DFT-PBEsol gives a Li dopant on a Cu site (LiCu) in infinite-layer CuSrO2 (on 1 of 8 sublattice sites) (remark: doubtful: the cells may be in different spin or electronic states, so their differences needn't come from the stated change) a D(E) averaged from about 0.4 eV below to about 0.4 eV above E_F of 0.213 states/eV per atom.

OFR2 gives Zr3CP [Cmcm] a D(E) averaged from about 0.2 eV below to about 0.2 eV above E_F of 0.411 states/eV per atom.

HISS predicts that La2SeF2Cl2 [No. 166] has a theoretical minimum vertical band gap of 4.109 eV and a directionally averaged hole effective mass (harmonic mean) of 0.889 m_0.

vdW-DF2 predicts that Al2Cu4Ag [No. 139] has a D(E) averaged from about 0.2 eV below to about 0.2 eV above E_F of 0.249 states/eV per atom.